Calculated properties

Calculations on W2AlB2 (P4/mbm) with r2SCAN meta-GGA yield a field gradient Vzz (W) of -7.44 ×10²¹ V/m², a field gradient's asymmetry (W) of 0.47, a field gradient Vzz (Al) of -1.22 ×10²¹ V/m², a field gradient's asymmetry (Al) of 0.00, a quadrupole coupling size (Al) of 4.32 MHz and a highest NQR line (Al) of 1.30 MHz.

With HSE06 hybrid DFT, we obtain for RbTlTeSe4 (#8) a calculated least direct gap of 1.53 eV, a calculated band gap with spin-orbit coupling of 1.27 eV and a calculated least direct gap with spin-orbit coupling of 1.47 eV.

With r2SCAN meta-GGA, we obtain for Ca3MgGa2 intermetallic (#123) a mean Bader charge (Ca) of 1.27 e, a mean Bader charge (Mg) of -0.79 e and a mean Bader charge (Ga) of -1.51 e.

With r2SCAN+rVV10, we obtain for Cs2NaBP2 (#12) a mean Bader basin volume (Cs) of 39.9 Å³, a mean Bader basin volume (Na) of 10.8 Å³, a mean Bader basin volume (B) of 18.6 Å³ and a mean Bader basin volume (P) of 38.7 Å³.